Simulation summary

BiMnFr [No. 129] | SOGGA | average electron effective mass 0.09 m0